Calculated properties

Bi₄SI₂ in C2/m, No. 12 by r²SCAN+D4 -> average electron effective mass 0.16 mₑ
Ba₄ZnTiTa₂O₁₂ in P4/mmm, No. 123 by r2SCAN -> average electron effective mass 0.65 mₑ
tetragonal lithium indium oxide by r2SCAN -> average electron effective mass 0.31 mₑ
InAlO₂ in P2₁3, No. 198 by r2SCAN -> average electron effective mass 0.80 mₑ
α-NaFeO2 in R-3m by r²SCAN+U -> average electron effective mass 2.37 mₑ
LuMg₂TaO₆ in R3, No. 146 by r2SCAN -> average electron effective mass 3.71 mₑ
In₂TeSe₂ in Cm, No. 8 by r²SCAN+rVV10 -> average electron effective mass 0.13 mₑ
perovskite TlCrO₃ by r²SCAN+U -> average electron effective mass 0.37 mₑ
Bi₂OS₂ in P4/nmm, No. 129 by r²SCAN+rVV10 -> average electron effective mass 0.25 mₑ
Zn2GeO4 in P4122 by r2SCAN -> average electron effective mass 0.27 mₑ
HfNI (hafnium nitride iodide) in Pmmn, No. 59 by r2SCAN -> average electron effective mass 0.46 mₑ
CaZn₄O₅ in I-4, No. 82 by r2SCAN -> average electron effective mass 0.29 mₑ
Tl₂MnVCl₆ in Fm-3m, No. 225 by r²SCAN+U+rVV10 -> average electron effective mass 0.79 mₑ
Zn2GeSiAs4 in P2221 by r²SCAN+rVV10 -> average electron effective mass 0.20 mₑ
ZnBe2N2 in R-3m by r2SCAN -> average electron effective mass 0.42 mₑ
Lu₂In₄O₉ in P-3c1, No. 165 by r2SCAN -> average electron effective mass 0.29 mₑ
In₂O₂(CN₂) in P-3m1, No. 164 by r2SCAN -> average electron effective mass 0.42 mₑ
TlTaF₆ in R-3, No. 148 by r2SCAN -> average electron effective mass 7.81 mₑ
RhI₂Cl in Cmc2₁, No. 36 by r²SCAN+rVV10 -> average electron effective mass 1.74 mₑ
Sr₃P₄ in Fdd2, No. 43 by r2SCAN -> average electron effective mass 0.82 mₑ
InTeI in P2₁/c, No. 14 by r2SCAN -> average electron effective mass 0.62 mₑ
Ba2BiNbO6 in R-3 by r2SCAN -> average electron effective mass 0.63 mₑ
Na₃PS₄ (sodium thiophosphate) in I-43m, No. 217 by r²SCAN+rVV10 -> average electron effective mass 0.61 mₑ
BiI2Br in Pnma by r²SCAN+D4 -> average electron effective mass 0.58 mₑ